Simulation summary

Ni4Co3Fe2 (C2/m, no. 12), Pd on the Ni site (next to 5 Co, 2 Fe and 5 Ni), site fraction 1/16 by r2SCAN → energy of substitution 0.27 eV
RuNi3Si8 (Fmmm), Ga substituting for Si, 1 in 16 by PBEsol → energy of substitution 0.36 eV
VMo3S3Se5 (P3m1, no. 156), Al on the Mo site (site 1 of 3), site fraction 1/9 by r2SCAN+rVV10 → energy of substitution 2.81 eV
rock-salt ScS, O on the S site, site fraction 1/16 by r2SCAN → energy of substitution -0.84 eV
V5Ba5O14 (P-3m1, no. 164), Zr on the vanadium site (site 2 of 3), site fraction 1/5 by LDA (remark: doubtful: it includes the strain energy of another functional's geometry) → energy of substitution -1.59 eV
Al4Pd3PtLa2 (P-4m2, no. 115), Ni on the Al site (site 2 of 3), site fraction 1/16 by PET-OMat-S (machine-learned potential) → energy of substitution 1.14 eV
Ge11Si (C2, no. 5), Sn on the Si site, site fraction 1/4 by LDA (remark: doubtful: it includes the strain energy of another functional's geometry) → energy of substitution 0.15 eV
Ti6Ga2N (P4/mmm), Hg substituting for Ga, 1 in 8 by r2SCAN+SOC → energy of substitution 0.41 eV
AuFe2Hf5 (I4/mcm, no. 140), Zr on the Hf site (14-fold site), site fraction 1/20 by GAM (remark: doubtful: it includes the strain energy of another functional's geometry) → energy of substitution 0.14 eV
MoTa6 (R-3m, no. 166), Nb on the Ta site (next to 3 Mo and 11 Ta), site fraction 1/24 by r2SCAN → energy of substitution 0.06 eV
BiRh4Sr2Sb3 (C222, no. 21), Sn on the Sb site (5-fold site), site fraction 1/9 by PBEsol → energy of substitution 0.27 eV
CoCl3 (C2/m, no. 12), Ir on the Co site, site fraction 1/8 by TM (remark: doubtful: it includes the strain energy of another functional's geometry) → energy of substitution 0.91 eV